DFT results

- monoclinic GeSi2O6 (C2, no. 5), +1.6% [001] uniaxial strain: PBEsol mean electron mass 0.53 m_e
- rock-salt magnesium monoxide, uniaxial ε_[110] = +1.5%, ε_⊥ = 0: PBE+D3(BJ) mean electron mass 0.35 m_e
- orthorhombic In2AlAs3 (C222, no. 21): r2SCAN mean electron mass 0.06 m_e
- orthorhombic NaLaHf2Se6 (Amm2, no. 38): PBE mean electron mass 0.43 m_e
- Ga3Al2P4As (Cm), +2% uniaxial strain along [001]: GLLB-SC (remark: doubtful) mean electron mass 0.37 m_e
- monoclinic YInGaN3 (C2/m, no. 12): PBE mean electron mass 0.12 m_e
- Pb2Nb2O7 pyrochlore, ε_biax = -0.8% in the (001) plane: PBE mean electron mass 0.91 m_e
- monoclinic Sn3Ge2SiN8 (Pm, no. 6): AM05 mean electron mass 0.20 m_e
- Mo2Se3Te (P-3m1): r²SCAN+D3(BJ) (remark: doubtful: the gap is so narrow that the bands may be inverted) mean electron mass 0.69 m_e
- rhombohedral Zn3Ga2O6 (R3m, no. 160): PBE mean electron mass 0.17 m_e
- orthorhombic zinc germanium dinitride: PBEsol mean electron mass 0.18 m_e
- trigonal lanthanum yttriate (P3m1, no. 156), ε_biax = +2.4% in the (0001) plane: PBEsol mean electron mass 0.96 m_e
- monoclinic Ga4ScAlN6 (Cm, no. 8): r²SCAN+D3(BJ)-ATM mean electron mass 0.24 m_e
- tetragonal Ba2SnGeF8 (P4mm, no. 99): vdW-DF-C09 mean electron mass 0.68 m_e
- monoclinic Ge3Si13 (Cm, no. 8), uniaxial ε_[100] = +2%, ε_⊥ = 0: GFN1-xTB (tight binding) mean electron mass 0.37 m_e
- tetragonal In2BAlN4 (I-4, no. 82): r2SCAN mean electron mass 0.23 m_e